| Crystal | Symmetry | Case | Functional | Remark | Result |
|---|---|---|---|---|---|
| heavily selenium-doped GaAlAs2 (P-4m2) with 6.25% arsenic-site substitution (1.4×10²¹ cm⁻³) | - | ordered alloy phase, periodic dopants in the neutral charge state, undoped r2SCAN lattice vectors, spin-orbit effects omitted | LAK on r2SCAN geometries | not checked against measurements; the sampled k-points may miss some valleys | Fermi energy measured from the bottom of the conduction band in the dopant-free host with as many added electrons and a uniform neutralizing background 0.496 eV |
| monoclinic (P21/c) HfO2 with Sc on 3.12% of the cation sites and P on 3.12% of the cation sites | - | stress-free, one quasi-random Hf30ScPO64 cell | r2SCAN+rVV10 | - | effective coordination number of oxygen 3.2; mean bond length of oxygen atoms 2.084 Å |
| cubic Y2O3 | Ia-3 | Ca on Y's site next to Si on Y's site, charge +1, C1 symmetry, local vibrational mode: the 3rd highest of 4, mainly a stretch of O-Si | PBEsol at r2SCAN's lattice | its lab check passed, but had no case like this | harmonic wavenumber ν̃ 740 1/cm |
| beta-Ga2O3 | - | Vac_O–Li_Ga, mean bond lengths 2.00 Å to the 6 O neighbours of the Ga site and 1.87 Å to the 3 Ga neighbours of the O site, net magnetization 1 μB at charge -1 and 0 μB at charge -2, metastable configuration of charge -1 | DD-r2SCAN | one charge is never the lowest (negative U); the host also self-traps holes; such values missed their lab check | vertical PL energy, valence band hole captured by the defect at q = -2 1.99 eV; vertical absorption energy for exciting a valence band electron to the defect at charge -1 4.91 eV |
| m-HfO2 | - | H_i–In_Hf, net magnetization 1 μB (q = -1), 0 μB (q = -2), metastable geometry for q = -2 | DD-r2SCAN + one-dimensional multiphonon theory with HSE06 coupling | one charge is never the lowest (negative U); a lower electronic state was found; the pair isn't bound at some charges; such values missed their lab check badly, and real capture can be far faster | σ_n(T = 300 K) for direct multiphonon capture of an electron at a defect of charge -1 4.6e-17 cm² |
| c-In2O3 | - | B_In, C2-symmetric In site, q = +3, 1 unpaired electron(s), off-centre B, no free-carrier scattering | r2SCAN + T-matrix and Boltzmann transport | this method missed its lab check on dopants that give free carriers; the defect's scattering is probably a little low; leaves out scattering by the defect's spin or reorientation | threshold defect concentration (10% decrease in lattice thermal conductivity κ_lat, 300 K) 2.2e+19 cm⁻³; threshold defect concentration (50% decrease in lattice thermal conductivity κ_lat, 300 K) 3.9e+20 cm⁻³ |
| Al(acac)(CH3)* → Al(CH3)* + acac* on the Al-terminated Ni2Al3(10-11) surface | - | acac: acetylacetonate | optB88-vdW//rev-vdW-DF2 | the same calculation in rev-vdW-DF2 missed its lab check; the barrier may be too low, as DFT didn't follow the whole path; DFT didn't follow the whole path | transition-state energy relative to the adsorbed reactant 1.05 eV |
| α-cristobalite SiO2(101) with 4.9 NH2 per nm² | - | band of the N-H stretch of weakly hydrogen-bonded NH2 bonded to Hf and Si (the higher in wavenumber of 2 such; one mode per cell) at the reacting site after the step N-H* + Hf(NEtMe)4 → N-Hf(NEtMe)3* + HNEtMe, 1.6 nm² cell | rev-vdW-DF2 | not checked against measurements; one of several forms of this termination; the product may have lower forms | absolute IR intensity A per cell (E-field perpendicular to the surface) 18 km/mol |
| capacitor at V = 0 (film: wurtzite Ga0.67Sc0.33N (0001), both electrodes: ZrN (111) with N termination) | - | 8 cation layers, ordered alloy whose minority cations form zigzag chains, rocksalt ZrN pseudomorphic to the film, single ferroelectric domain, abrupt junctions | r2SCAN+rVV10 | not checked against measurements; an electrode reconstructed | ratio of the out-of-plane polarization in the middle of the film to that of the bulk 95 % |
| AlN(10-14) surface | P6_3mc | wurtzite structure, 18.1 Å slab, relaxed in the 1×1 cell, cut between atomic planes 0.38 Å apart, with Al outermost on both sides, on one of the slab's two faces, for the outermost N atom | r²SCAN | the clean faces are a reconstruction, which may need heat to form; may depend on the slab's thickness | shorter of the 2 distinct N–Al nearest-neighbour distances 1.744 Å; shortest N-Al interatomic distance, higher of 2 distinct values 1.789 Å; local magnetic moment 0.00 μB |
| Mo substituting for Ru at the Σ3 (111)[1-10] symmetric tilt grain boundary in CsCl-type RuAl | - | 6.49 solute atoms per nm² | LAK + Landauer transport | the same calculation in r2SCAN missed its lab check on pure metals' clean boundaries; may not be converged | added area-specific resistance vs. the undoped boundary 1.77 fΩ m²; area-normalized resistance 3.30 fΩ m²; average electron reflection coefficient 82.1 %; Landauer conductance per unit area 0.2488 ×10¹⁵ S/m² |
| amorphous GaZnO_x (Ga/Zn = 1/1) | - | Zn atom (bonded to 4 O; 3.65 Å from the defect) at interstitial H (charge -1; as a hydroxyl; nearest metals Ga at 2.5 Å, Ga at 2.6 Å, Zn at 2.6 Å, Zn at 2.9 Å and Zn at 3.4 Å) | r²SCAN | such values missed their lab check; a learned potential made the glass; metals trap two of the electrons; includes a lasting rearrangement of the glass | electric quadrupole interaction constant C_Q(⁶⁷Zn) -22.7 MHz; asymmetry parameter η of the electric field gradient tensor 0.87 |
| H-terminated Si(110) (one H per surface Si atom) | - | ordered monolayer of the alkyne C10H18 (Si-H* + R-C≡CH → Si-CH=CHR*, R = octyl), Γ = 3.19 molecules nm⁻², 2/cell | r2SCAN+rVV10 on rev-vdW-DF2 geometries | this kind of calculation missed its lab check; such changes were mostly too negative | surface-dipole contribution to the work function change on coating (vacuum-level step, no band bending) -0.78 eV |
| c-BN | - | Mn_B, charge +1, spin 1/2, about D2d symmetry, nucleus: B with 4 N at 1.55 to 1.57 Å, 4.44 Å from the atom with the most spin, mean of 4 alike | DD-PBE0 on HSE06 geometries | - | isotropic hyperfine parameter a for ¹¹B 0.35 MHz; axial part b of the boron-11 hyperfine tensor (where A∥ = a + 2b) 0.28 MHz; e²qQ/h for ¹¹B -0.16 MHz; net unpaired spin inside the atomic Voronoi polyhedron 0.000 electrons |
| bilayer of MoSiGeN4 (N-Si-N-Mo-N-Ge-N from the bottom) in AbBcBbA BcCaCcB stacking | - | bottom-up stacking notation, uppercase anions | LDA | not checked against measurements | distance from the top atomic plane of the lower layer to the bottom atomic plane of the upper layer 2.947 Å; electrostatic potential of the top vacuum region relative to the bottom one -938.9 mV; interlayer shear mode (SM) frequency for rigid layers 15.1 1/cm; interlayer breathing mode frequency in the rigid-layer approximation 26.0 1/cm |
| CH3C(O)2CHC(CH)O + O → CH3C(O)2CHC(C)O + OH reaction with all species adsorbed on Rh(100) | - | - | r2SCAN+rVV10//rev-vdW-DF2 | not checked against measurements | ΔE_rxn (species adsorbed separately) -0.08 eV |